Nb adatom on bare NiAl(110) / transition-state theory on rev-vdW-DF2 with r²SCAN+rVV10's prefactor (remark: the same calculation in r2SCAN+rVV10 missed its lab check on barriers) / surface-diffusion hop rate per path, second-lowest-barrier direction, 25 °C: 0.0018 s⁻¹ / surface-diffusion hop rate per path, second-lowest-barrier direction, 100 °C: 2.3 s⁻¹ / surface-diffusion hop rate per path, second-lowest-barrier direction, 250 °C: 8100 s⁻¹ / surface-diffusion hop rate per path, second-lowest-barrier direction, 400 °C: 760000 s⁻¹
single gallium atom on the clean, distorted (100) face of cubic TaN / transition-state theory on RPBE with rev-vdW-DF2's prefactor (remark: the same calculation in r2SCAN+rVV10 missed its lab check on barriers; a soft, vacancy-free slab, unlike the real crystal) / surface-diffusion hop rate per path, second-lowest-barrier direction, 25 °C: 170000 s⁻¹ / surface-diffusion hop rate per path, second-lowest-barrier direction, 100 °C: 4.2e+06 s⁻¹ / surface-diffusion hop rate per path, second-lowest-barrier direction, 250 °C: 1.7e+08 s⁻¹ / surface-diffusion hop rate per path, second-lowest-barrier direction, 400 °C: 1.3e+09 s⁻¹
a single Pb adatom on bare InP(110) / transition-state theory on rev-vdW-DF2 with r²SCAN+rVV10's prefactor (remark: the same calculation in r2SCAN+rVV10 missed its lab check on barriers) / surface-diffusion hop rate per path, second-lowest-barrier direction, 25 °C: 6.3e-05 s⁻¹ / surface-diffusion hop rate per path, second-lowest-barrier direction, 100 °C: 0.12 s⁻¹ / surface-diffusion hop rate per path, second-lowest-barrier direction, 250 °C: 690 s⁻¹ / surface-diffusion hop rate per path, second-lowest-barrier direction, 400 °C: 83000 s⁻¹
isolated Sn atom on 2×1-reconstructed Si(100) with each dimer atom capped by one Cl / transition-state theory on r²SCAN+rVV10 (remark: this method missed its lab check on barriers; the adatom is metastable, as it's lower once it enters or rearranges the surface; may depend on the cell and k-mesh) / surface-diffusion hop rate per path, second-lowest-barrier direction, 25 °C: 0.33 s⁻¹ / surface-diffusion hop rate per path, second-lowest-barrier direction, 100 °C: 120 s⁻¹ / surface-diffusion hop rate per path, second-lowest-barrier direction, 250 °C: 94000 s⁻¹ / surface-diffusion hop rate per path, second-lowest-barrier direction, 400 °C: 3.9e+06 s⁻¹
isolated W adatom on Cu(110) under 3% biaxial tensile strain / transition-state theory on RPBE with r²SCAN+rVV10's prefactor (remark: not checked against measurements; the adatom is metastable, as it's lower once it enters or rearranges the surface; functionals disagree on its spin) / surface-diffusion hop rate per path, second-lowest-barrier direction, 25 °C: 9.5e-15 s⁻¹ / surface-diffusion hop rate per path, second-lowest-barrier direction, 100 °C: 1.9e-09 s⁻¹ / surface-diffusion hop rate per path, second-lowest-barrier direction, 250 °C: 0.0020 s⁻¹ / surface-diffusion hop rate per path, second-lowest-barrier direction, 400 °C: 4.4 s⁻¹
a single Si adatom on Al(110) / transition-state theory on r²SCAN+rVV10 (remark: this method missed its lab check on barriers) / surface-diffusion hop rate per path, second-lowest-barrier direction, 25 °C: 2.6e-05 s⁻¹ / surface-diffusion hop rate per path, second-lowest-barrier direction, 100 °C: 0.072 s⁻¹ / surface-diffusion hop rate per path, second-lowest-barrier direction, 250 °C: 590 s⁻¹ / surface-diffusion hop rate per path, second-lowest-barrier direction, 400 °C: 87000 s⁻¹
a single Nb adatom on W(211) / transition-state theory on r²SCAN+rVV10 with PBEsol's prefactor (remark: this method missed its lab check on barriers; the program warned about an electronic state; the slab's magnetism may be an artefact) / surface-diffusion hop rate per path, second-lowest-barrier direction, 25 °C: 2.7e-38 s⁻¹ / surface-diffusion hop rate per path, second-lowest-barrier direction, 100 °C: 3.1e-28 s⁻¹ / surface-diffusion hop rate per path, second-lowest-barrier direction, 250 °C: 9.3e-17 s⁻¹ / surface-diffusion hop rate per path, second-lowest-barrier direction, 400 °C: 2.1e-10 s⁻¹
Zn adatom on bare AlN(10-10) / transition-state theory on r²SCAN+rVV10 (remark: this method missed its lab check on barriers) / surface-diffusion hop rate per path, second-lowest-barrier direction, 25 °C: 3.4 s⁻¹ / surface-diffusion hop rate per path, second-lowest-barrier direction, 100 °C: 1300 s⁻¹ / surface-diffusion hop rate per path, second-lowest-barrier direction, 250 °C: 1.2e+06 s⁻¹ / surface-diffusion hop rate per path, second-lowest-barrier direction, 400 °C: 5e+07 s⁻¹